Crystal; Symmetry; Functional; Remark; Enthalpy of mixing ΔH_mix from the P21/m end members Sc2InN3 and Ga2InN3 [meV per atom]
ScGaInN3; Pm; LDA; doubtful: it includes the strain energy of another functional's geometry; 55.19
Ga3In2N6Sc; Pm; PET-OMat-S (machine-learned potential); doubtful: the cell and its end members may not have kept one structure; 79.24